Simulation summary

| Compound | Space group | System | Theory | Remark | Result |
|---|---|---|---|---|---|
| SnBeAs2 | P-4m2, tetragonal | - | r2SCAN | - | mass density 5.14 g/cm3; signed distance to the hull of all other phases (positive above) 12 meV atom⁻¹; E_coh 3.44 eV/atom |
| InMg13Te7Se7 (10-17) surface | R3, rhombohedral | - | r2SCAN | - | surface energy γ 0.50 J/m² |
| Sc3CoO6 | R-3, rhombohedral | - | HSE06 | - | bulk modulus K at the HSE06 level 199 GPa; HSE06 shear modulus G 93 GPa; Young's modulus E from the HSE06 hybrid functional 241 GPa |
| Er2SrTe4 | R-3m, rhombohedral | - | r2SCAN+rVV10 | 4f moments left out | magnetic moment per atom 0.00 μB per atom |
| K2GeP2 | Ibam, orthorhombic | - | HSE06 | - | computed electronic band gap 1.91 eV |
| WTi2 (0001) surface | P-3m1, trigonal | - | r2SCAN | - | surface energy γ 2.33 J/m² |
| RaSi2S5 | I-42d, tetragonal | - | r2SCAN | - | computed electronic band gap 3.37 eV |
| Ga2SiO5 | C2/c, monoclinic | - | r2SCAN | - | atomic volume 9.1 Å³ per atom |
| MnBi7GdGe7Te20 | Cm, monoclinic | - | r2SCAN+rVV10 | - | mass density 7.02 g/cm3; signed distance to the hull of all other phases (positive above) 40 meV atom⁻¹; E_coh 3.16 eV/atom |
| ThSiC2 | I-42d, tetragonal | - | HSE06 | - | computed electronic band gap 0.89 eV |
| Cs3NbTe4 | Pnma | - | HSE06 | - | formation enthalpy -1.00 eV/atom |
| RhSc3S6 | C2/c, monoclinic | - | G0W0@r2SCAN, before the exciton | - | computed QP gap E_g (G₀W₀, no e–h interaction) 2.32 eV |
| Cu4Ag30Te3I32 | P2, monoclinic | - | r2SCAN+rVV10 | - | mass density 5.58 g/cm3; signed distance to the hull of all other phases (positive above) 79 meV atom⁻¹; E_coh 2.57 eV/atom; D(E_F) 0.14 per eV per atom |
| AlSr4Ba2SiO9F | I-4, tetragonal | - | r2SCAN | - | atomic volume 14.9 Å³ per atom |
| AlIr2RhMgGe (001) surface | Pnma, orthorhombic | - | r2SCAN | on (001), O next to Mg, H to Ir | r2SCAN H2O* dissociation barrier 0.65 eV; TS energy for H2O bond scission calculated with the r2SCAN meta-GGA -0.12 eV |
| Na2Si3O7 (sodium trisilicate) | Cmc2_1, orthorhombic | - | HSE06 | - | computed direct band gap 6.65 eV |
| Pt19Ti13N6 | Pm-3m, cubic | - | r2SCAN | - | atomic volume 13.6 Å³ per atom |
| Rb3Mg3CH3Br8 | Ama2, orthorhombic | - | r2SCAN+rVV10 | - | mass density 3.64 g/cm3; signed distance to the hull of all other phases (positive above) 20 meV atom⁻¹; E_coh 3.35 eV/atom |
| InLa4RbTe4 (10-2) surface | C2/m, monoclinic | - | r2SCAN+rVV10 | - | surface energy γ 0.55 J/m² |
| Ni15Mg8CuO24 | Cm, monoclinic | - | r2SCAN+U | - | shear elastic modulus 110 GPa; modulus of elasticity 279 GPa |
| AlCd2LiTe4 | I-4, tetragonal | H interstitial (H_i) | r2SCAN | - | E_b of one added H atom -1.87 eV; ΔV_rel(H_i) 17.6 Å^3; M_tot(host cell + one H atom) − M_tot(host cell) 1 μB |
| Zr6AgP3S6 | P-31m, trigonal | - | r2SCAN | - | atomic volume 21.2 Å³ per atom |
| Ga4Au3Ba (110) surface | P4/mmm, tetragonal | - | r2SCAN | - | surface energy γ 0.78 J/m² |
| Al2SeS | R3m, rhombohedral | - | HSE06 | - | computed direct band gap 3.27 eV; computed band gap with SOC 2.21 eV |
| Zn7NaGe8As15Se | P1, triclinic | - | r2SCAN | - | formation enthalpy -0.23 eV/atom |
| Al2Os3Ru3MgSi7 | P-1, triclinic | - | r2SCAN+rVV10 | - | shear elastic modulus 127 GPa; modulus of elasticity 317 GPa |
| CuNi2Si (100) surface | I4/mmm, tetragonal | spin-unpolarized | r2SCAN | - | surface energy γ 1.91 J/m² |
| AlTaC2 | P6_3/mmc, hexagonal | - | r2SCAN | - | magnetic moment per atom 0.00 μB per atom |
| Ni12La5CsGe12 | P2/c, monoclinic | - | r2SCAN, with faces that a learned potential relaxed and DFT didn't | - | energy of formation of a 5 nm nanocrystal based on surface slabs optimised with an ML potential instead of DFT -0.456 eV/atom |
| Ti4Hf15C16As4 | P-3m1, trigonal | - | r2SCAN+rVV10 | - | formation enthalpy -1.06 eV/atom |
| Sc15Ru8IrPt7Si | Cm | - | PBEsol | - | atomic volume 16.1 Å³ per atom |
| V2Ti7B6C5 | Cmmm, orthorhombic | - | r2SCAN | - | magnetic moment per atom 0.00 μB per atom |